Crystal, System, Method, Remark, Mean polar angle of the tail axes w.r.t. the surface normal [degrees]
clean rutile SnO2(110) slab, "ordered monolayer of the carboxylic acid C7H5F9O2 (R-COOH → RCOO* + H*, R = 1H,1H,2H,2H-perfluorohexyl, H* on a surface anion), 3.11 × 10¹⁴ molecules/cm², 2 per cell", rev-vdW-DF2, this kind of calculation missed its lab check; sensitive to the slab's thickness; such tilts were far too large, 48.5
Al(111) (clean surface), "ordered monolayer of the thiol C11H22S (R-SH → RS* + ½ H2, R = undec-10-enyl), 4.15 × 10¹⁴ molecules/cm², 2 per cell", rev-vdW-DF2, this kind of calculation missed its lab check; such tilts were far too large, 42.5
bare (100) surface of MgO, "ordered monolayer of the sulfonic acid C6H6O3S (R-SO3H → RSO3* + H*, R = phenyl, H* on a surface anion), 3.79 × 10¹⁴ molecules/cm², 2 per cell", rev-vdW-DF2, this kind of calculation missed its lab check; such tilts were far too large, 10
Au(111) (clean surface), "ordered monolayer of the carboxylic acid C12H24O2 (R-COOH → RCOO* + ½ H2, R = undecyl), 3.92 × 10¹⁴ molecules/cm², 2 per cell", rev-vdW-DF2, this kind of calculation missed its lab check; such tilts were far too large; without the herringbone reconstruction, 50
uncovered (0001) surface of the hexagonal phase of La2O3, "ordered monolayer of the carboxylic acid C5H10O2 (R-COOH → RCOO* + H*, R = butyl, H* on a surface anion), 3.74 × 10¹⁴ molecules/cm², 2 per cell", rev-vdW-DF2, this kind of calculation missed its lab check; such tilts were far too large; includes a rearrangement of the surface, 64
α-SiO2(0001) (quartz) bearing 9.7 geminal Si-OH groups per nm², "ordered monolayer of the aminosilane C10H16F9NSi (O-H* + R-SiMe2(NMe2) → O-SiMe2R* + HNMe2, R = 1H,1H,2H,2H-perfluorohexyl), 2.44 × 10¹⁴ molecules/cm², 2 per cell", rev-vdW-DF2, this kind of calculation missed its lab check; such tilts were far too large, 29
Ag(111) (clean surface), "ordered monolayer of the phosphonic acid C6H7O3P (R-PO(OH)2 → RPO3* + H2, R = phenyl), 4.63 × 10¹⁴ molecules/cm², 2 per cell", rev-vdW-DF2, this kind of calculation missed its lab check; such tilts were far too large, 8.5
bare (001) surface of the monoclinic polymorph of ZrO2, "ordered monolayer of the thiol C8H18S (R-SH → RS* + H*, R = octyl, H* on a surface anion), 2.48 × 10¹⁴ molecules/cm², 2 per cell", rev-vdW-DF2, this kind of calculation missed its lab check; such tilts were far too large; includes a rearrangement of the surface, 65
"α-Al2O3(0001) (hydroxylated, 15.3 μ-OH/nm²)", "ordered monolayer of the aminosilane C15H35NOSi (O-H* + R-SiMe2(NMe2) → O-SiMe2R* + HNMe2, R = 11-hydroxyundecyl), 2.04 × 10¹⁴ molecules/cm², 2 per cell", rev-vdW-DF2, this kind of calculation missed its lab check; such tilts were far too large, 66.5
"Si(111), with one OH on each top Si atom", "ordered monolayer of the silanetriol C12H28O3Si (O-H* + R-Si(OH)3 → O-Si(OH)2R* + H2O, R = dodecyl), 3.13 × 10¹⁴ molecules/cm², 2 per cell", rev-vdW-DF2, this kind of calculation missed its lab check; such tilts were far too large; the silanes aren't cross-linked, 57.5
"bare tetragonal SrTiO3(001), TiO2-ended", "ordered monolayer of the phosphonic acid C18H39O3P (R-PO(OH)2 → RPO3H* + H*, R = octadecyl, H* on a surface anion), 4.95 × 10¹⁴ molecules/cm², 3 per cell", rev-vdW-DF2, this kind of calculation missed its lab check; such tilts were far too large, 30.3
Ta(110) (clean surface), "ordered monolayer of the carboxylic acid C7HF5O2 (R-COOH → RCOO* + ½ H2, R = pentafluorophenyl), 4.35 × 10¹⁴ molecules/cm², 2 per cell", rev-vdW-DF2, "this kind of calculation missed its lab check; such tilts were far too large; a carboxylate has bent over, and binds through its carbon too", 16.5